| Formula | Functional | Remark | Result |
|---|---|---|---|
| amorphous As35Ge35Se30 | r2SCAN+rVV10 | a learned potential made the glass | volumetric mass density 4.806 g/cm³; tensile modulus 35.3 GPa; mean coordination number ⟨r⟩ 3.06; average bond length 2.462 Å; formation energy per atom -0.0258 eV/atom |
| amorphous 47.1In2O3–27.9HfO2–25SiO2 (mol%) | r2SCAN+rVV10 | a learned potential made the glass | volumetric mass density 6.575 g/cm³; tensile modulus 104 GPa; average number of nearest neighbors per cation 5.39; average bond length 2.070 Å; formation energy per atom -2.40 eV/atom |